harmonic transition-state theory on RPBE//rev-vdW-DF2 gives the reaction AlI* → Al* + I* on Al-terminated Al3Ta(110) precovered with 17.2 Al per nm² (periodic surface cell of 1.4 square nanometres) (remark: the surface itself rearranges) a decadic logarithm of the forward rate coefficient in s⁻¹ at 200 °C of 6.2, a decadic logarithm of the forward rate coefficient in s⁻¹ at 300 °C of 7.4, a decadic logarithm of the forward rate coefficient in s⁻¹ at 400 °C of 8.2, a log10 of the backward rate constant in site⁻¹ s⁻¹ at 300 °C and unit coverages of 9.9 and a base-10 logarithm of the reactive sticking coefficient at 300 °C of 0.0.